According to r²SCAN, ordered BaMg1.5Cd0.5 [P63/mmc] has a number of electrons in occupied 5p states per Ba atom of 6.0, a centre of gravity of the occupied Ba 5p states with respect to the Fermi energy of -14.22 eV, a number of electrons in occupied 4d states per Cd atom of 10 and a centre of gravity of the occupied Cd 4d states with respect to the Fermi energy of -8.71 eV.
According to r²SCAN, BaMg2Zn intermetallic [Cmcm] has a number of electrons in occupied 5p states per Ba atom of 6.0, a centre of gravity of the occupied Ba 5p states with respect to the Fermi energy of -14.15 eV, a number of electrons in occupied 3d states per Zn atom of 10 and a centre of gravity of the occupied Zn 3d states with respect to the Fermi energy of -7.35 eV.
According to r²SCAN, Sr2AuGa7 intermetallic [P4mm] has a number of electrons in occupied 5d states per Au atom of 9.6, a centre of gravity of the occupied Au 5d states with respect to the Fermi energy of -5.20 eV, a number of electrons in occupied 4s states per Ga atom of 1.1, a centre of gravity of the occupied Ga 4s states with respect to the Fermi energy of -6.40 eV, a number of electrons in occupied 4p states per Ga atom of 2.3 and a centre of gravity of the occupied Ga 4p states with respect to the Fermi energy of -3.30 eV.
According to r²SCAN, Ca2Pt3AuSn4 intermetallic [P-4m2] has a number of electrons in occupied 5d states per Pt atom of 9.2, a centre of gravity of the occupied Pt 5d states with respect to the Fermi energy of -3.55 eV, a number of electrons in occupied 5d states per Au atom of 9.7, a centre of gravity of the occupied Au 5d states with respect to the Fermi energy of -5.19 eV, a number of electrons in occupied 5s states per Sn atom of 1.5 and a centre of gravity of the occupied Sn 5s states with respect to the Fermi energy of -7.87 eV.